First-principles data

Compound & System & Method & Remark & Harmonic vibrational frequency [cm⁻¹] & Harmonic frequency of the deuterated isotopologue (D replacing H) [cm⁻¹] \\
\hline
low-cristobalite SiO2(101) (single-silanol coverage: 4.9 nm⁻²) & band of the umbrella of CH3 bonded to Al (one mode per cell) at the reacting site after the step O-SiMe3* + AlMe2(OiPr) → O-AlMe(OiPr)* + SiMe4 (earlier: SiMe3(NMe2) binds at O-H and loses NMe2 as HNMe2), 1.6 nm² supercell & r²SCAN+rVV10 & such values missed their lab check in r2SCAN+rVV10; the product may have lower forms & 1224 & 964 \\